r2SCAN+rVV10 gives K2MoO3S (C2/m, #12) a static dielectric constant of 6.3. Experimentally, KF (Fm-3m) has a static permittivity of 5.46. r2SCAN gives B2 KF a static dielectric constant of 8.2. Experimentally, TlGaSe2 (C2/c) has a static permittivity of 16 (single crystal, along c, approximate, weakly dependent on temperature and frequency). r2SCAN+rVV10 gives TlGaSe2 (I4/mcm) a static dielectric constant of 30.5. r2SCAN+rVV10 predicts that Tl2HgBr4 (P21, #4) has a static dielectric constant of 14.0. HSE06 gives Bi2MgTiO6 (R3) a static dielectric constant of 37.3. In the lab, TeO2 (P41212) shows a static permittivity of 23.44 (paratellurite, single crystal, 300 K). r2SCAN gives alpha-TeO2 a static dielectric constant of 21.1. PBE predicts that ZrGeO4 (P-421m, #113) has a static dielectric constant of 42.4. r2SCAN+rVV10 predicts that RbCu2VS4 (Ama2, #40) has a static dielectric constant of 8.0. r2SCAN predicts that Be7SiN6 (Cm, #8) has a static dielectric constant of 13.0. r2SCAN+rVV10 predicts that RbCdBr3 (Pnma) has a static dielectric constant of 7.3. HSE06 gives NaTa(BO3)2 (R-3, #148) a static dielectric constant of 11.3. r2SCAN gives HoCuSnCl6 (P3, #143) a static dielectric constant of 11.9. r2SCAN+rVV10 predicts that ordered W0.5Mo0.5O3 (Pc, #7) has a static dielectric constant of 49.2. r2SCAN predicts that SbBO4 (I41/amd) has a static dielectric constant of 11.9. r2SCAN gives Cd(SCN)2 (Pnnm) a static dielectric constant of 8.8. r2SCAN predicts that Li2ZnAl2O5 (P21, #4) has a static dielectric constant of 6.4. r2SCAN+rVV10 gives KLiSe (P63/mmc, #194) a static dielectric constant of 7.4. r2SCAN+rVV10 predicts that BaMgH2F2 (Cmc21, #36) has a static dielectric constant of 12.5. r2SCAN+rVV10 predicts that TlAgSe (P4/nmm, #129) has a static dielectric constant of 32.3. r2SCAN+rVV10 predicts that CsYHgTe3 (Cmcm, #63) has a static dielectric constant of 13.4. r2SCAN gives Ba5O4(O2) (Cm, #8) a static dielectric constant of 30.1. r2SCAN predicts that BeB2Se4 (P42/m, #84) has a static dielectric constant of 4.6. Experimentally, LiBaF3 (Pm-3m) has a static permittivity of 11.71 (cubic). HSE06 predicts that inverse perovskite LiBaF3 has a static dielectric constant of 16.1. r2SCAN+rVV10 gives CsInO (R3m, #160) a static dielectric constant of 15.7.